4H-SiC (P6$_{3}$mc, hexagonal), carbon vacancy defect next to a carbon vacancy defect, 4H polytype, charge +1, spin 1/2, on the hexagonal site of C and the quasi-cubic site of C, about Cs symmetry, nucleus: C with 4 Si at 1.87 to 1.90 Å, 1.88 Å from the atom with the most spin, mean of 2 alike by DD-PBE0 on HSE06 geometries → A$_{iso}$(¹³C) 6.04 MHz, dipolar ¹³C hyperfine coupling constant T (A∥ = a$_{iso}$ + 2T) 1.91 MHz, ∫(ρ↑ − ρ↓) dV over the atom's Voronoi cell 0.018 electrons